* Cd2Ti4N3 (space group P-3m1): DFT-r2SCAN magnetic moment 0.00 μB/atom